Computed values

Task: estimate the HSE06//r2SCAN+rVV10 result for fluorinated MgO(111) with 13.1 bridging fluorine atoms per nm², after uptake of 6.6 HF per nm² (surface unit cell of 0.92 nm²) (remark: a rebuilt layer, which a real surface needn't reach).
Answer: highest occupied state of the slab's upper half relative to the vacuum level -8.43 eV and conduction band minimum of the slab's upper half relative to vacuum -1.85 eV

Task: estimate the r2SCAN+rVV10 result for Cu2O(111) (initially clean) + 14.5 HCl(ads) per nm² (surface unit cell of 1.24 nm²) (remark: a rebuilt layer, which a real surface needn't reach).
Answer: highest occupied state of the slab's upper half relative to the vacuum level -5.59 eV and conduction band minimum of the slab's upper half relative to vacuum -4.34 eV

Task: estimate the HSE06//r2SCAN+rVV10 result for OH-covered m-ZrO2(001) with 7.5 nm⁻² bridge-bonded OH, after one-for-one Br-for-OH exchange of 3.7 OH nm⁻² (surface unit cell of 1.07 nm²).
Answer: highest occupied state of the slab's upper half relative to the vacuum level -7.75 eV and conduction band minimum of the slab's upper half relative to vacuum -3.27 eV

Task: estimate the r2SCAN+rVV10 result for the (10-10) face of β-Si3N4, initially adsorbate-free, following HBr uptake of 4.5 molecules/nm² (surface unit cell of 1.32 nm²) (remark: a rebuilt layer, which a real surface needn't reach).
Answer: highest occupied state of the slab's upper half relative to the vacuum level -6.24 eV and conduction band minimum of the slab's upper half relative to vacuum -1.81 eV

Q: What does r2SCAN+rVV10 give for F-for-H exchanged 4H-SiC(000-1) (1.0 per nm²) starting from one H on every top C (surface unit cell of 0.98 nm²) (remark: on the hexagonally stacked one of this polytype's two terraces; this method missed its lab check on level shifts)?
A: The highest occupied state of the slab's upper half relative to the vacuum level is -4.50 eV and the conduction band minimum of the slab's upper half relative to vacuum is -1.63 eV.

Q: What does r2SCAN+rVV10 give for initially bare α-MoO3(010), after replacing 0.8 O per nm² by 2 Cl each (1.29 nm² cell) (remark: a rebuilt layer, which a real surface needn't reach; the slab may be too thin)?
A: The highest occupied state of the slab's upper half relative to the vacuum level is -8.72 eV and the conduction band minimum of the slab's upper half relative to vacuum is -6.23 eV.

Q: What does r2SCAN+rVV10 give for HBr-covered rutile GeO2(110) (8.4 HBr/nm², initially bare) (surface unit cell of 1.07 nm²) (remark: a rebuilt layer, which a real surface needn't reach; sensitive to the slab's thickness)?
A: The highest occupied state of the slab's upper half relative to the vacuum level is -7.07 eV and the conduction band minimum of the slab's upper half relative to vacuum is -3.92 eV.